formula	symmetry	theory	remark	result
rhombohedral SrAl2SnO6	R32	LAK	doubtful: it includes the strain energy of another functional's geometry	ΔEf -2.7 eV per atom
hexagonal WMoP2Cl2	P-6m2	PBE+D3(BJ)	-	electronic density of states near the Fermi level (within about 0.2 eV) 0.673 states/eV per atom